At the transition-state theory on r2SCAN+rVV10 level, the reaction SiH3(NiPr2) → SiH2(NiPr2)* + H* (SiH3(NiPr2) = (diisopropylamino)silane) on clean W(110) surface (lateral cell area 1.13 nm², under 10 Pa of gas) (remark: this method missed its lab check on sticking probabilities; an upper limit; no saddle was found) shows a log10 of the reaction probability at 250 °C of 0.0. At the transition-state theory on rev-vdW-DF2//r2SCAN+rVV10 level, the reaction EtSH → C2H5S* + H* (EtSH = ethanethiol) on bare Mo(110) (1.12 nm² cell, gas at 10 Pa) (remark: this method missed its lab check on sticking probabilities; an upper limit; no saddle was found) shows a log10 of the reaction probability at 250 °C of 0.0. At the transition-state theory on rev-vdW-DF2//r2SCAN+rVV10 level, the reaction Ru(chd)(CO)3 → C9H7O3Ru* + H* (by C-H scission, on the surface's metal atoms; Ru(chd)(CO)3 = tricarbonyl(1,3-cyclohexadiene)ruthenium) at a full inhibitor layer of bis(dimethylamino)dimethylsilane (bound by SiMe2(NMe2)2 → SiC4H12N* + C2H6N*; 1.1 per nm²), less one molecule per cell, on TiN(100) (clean surface) (lateral cell area 1.78 nm², under 10 Pa of gas) (remark: not checked against measurements; no saddle was found; the products lie above the transition state; with estimated vibrations) shows a log10 of the reaction probability at 250 °C of -4.7. According to transition-state theory with Eckart tunneling on ωB97M-V//ωB97X-D3(BJ), the protolytic elimination of CH3CHCH2 from Rh(CH2CHCH2)(CO)2 + HCl to form RhCl(CO)2 in the gas phase (remark: this method missed its lab check on rates; a lower saddle may exist) has a log10 of the per-collision reaction probability at 100 °C in the high-pressure limit of -14.0, a log10 of the per-collision reaction probability at 200 °C in the high-pressure limit of -12.0, a log10 of the per-collision reaction probability at 300 °C in the high-pressure limit of -10.6 and a log10 of the per-collision reaction probability at 400 °C in the high-pressure limit of -9.6.